Simulation summary

RPBE gives calcium at the Σ3 (110) twist boundary in body-centered cubic molybdenum (solute concentration at the boundary of 1 atom/0.84 nm²) (remark: the same calculation in r2SCAN missed its lab check) a segregation energy from a substitutional site in bulk Mo (negative if bound) (most stable site) of -0.03 eV.